Simulation summary

Ni2Al3 (P-3m1), Nb diffusion by exchange with a vacancy, on Ni's site, paired with a vacancy of Ni, rich limits set by the pure elements or spontaneous vacancies, ignoring other compounds
functional: optB86b-vdW on r²SCAN geometries
remark: the same calculation in r2SCAN missed its lab check; may not be converged with the cell's size; an upper bound; diffusion in real samples may be far faster
Ea for diffusion, equilibrium cv, Ni-rich: 2.81 eV
Ea for diffusion, equilibrium cv, Al-rich: 1.27 eV

Ni2Si (Pnma), Ti diffusion by exchange with a vacancy, on Ni's site, paired with a vacancy of Ni, axes b < a < c, rich limits set by the pure elements or spontaneous vacancies, ignoring other compounds
functional: r2SCAN
remark: this method missed its lab check; diffusion in real samples may be far faster
Ea for diffusion, equilibrium cv, Ni-rich: 2.58 eV
Ea for diffusion, equilibrium cv, Si-rich: 1.79 eV